Computed values

crystal & symmetry & case & functional & remark & result \\
\hline
cubic diamond (C) & - & substitutional Be impurity adjacent to a substitutional Ge impurity, charge -1, spin 1/2, about C3v symmetry, nucleus: C with 4 C at 1.53 to 1.56 Å, 3.77 Å from the atom with the most spin, mean of 3 alike & PBEsol on HSE06 geometries & - & ¹³C Fermi contact term a 18.5 MHz; b(¹³C) (where A∥ = a + 2b) 2.88 MHz; net spin within the atom's Voronoi cell 0.027 electrons \\
3C-SiC & F-43m & Al-on-Si substitution adjacent to a B-on-C substitution, 3C polytype, charge -1, spin 1/2, about C3v symmetry, nucleus: C with 4 Si at 1.88 to 1.89 Å, 6.31 Å from the atom with the most spin, mean of 3 alike & r2SCAN on HSE06 geometries & in a test radical the isotropic part was over 25% off the all-electron value & ¹³C Fermi contact term a 3.64 MHz; b(¹³C) (where A∥ = a + 2b) 0.94 MHz \\